DFT results

We ran r²SCAN on ThMnCoSi2 (I4/mmm) and found that its largest atomic magnetic moment is 3.50 μ_B, its Js is 0.11 T, its abs((N_↑ − N_↓)/(N_↑ + N_↓)) at EF is 12 % and its ferromagnetic stabilization energy relative to the lowest competing magnetic order is -28.7 meV per magnetic atom. We ran r2SCAN+U+rVV10 on Cs2NiCl5 (P4/mmm) and found that its largest atomic magnetic moment is 1.11 μ_B, its Js is 0.00 T and its ferromagnetic stabilization energy relative to the lowest competing magnetic order is -84 meV per magnetic atom.